| Formula | Space group | Case | Method | Atomic volume [Å³ per atom] |
|---|---|---|---|---|
| tetragonal Ag4 Mg1 Pd4 | I4/mmm, no. 139 | -3% equibiaxial strain in (110) | r2SCAN | 15.7 |
| orthorhombic B4 N3 Sb1 | Amm2, no. 38 | - | PET-OMAD-S (machine-learned potential) | 11.0 |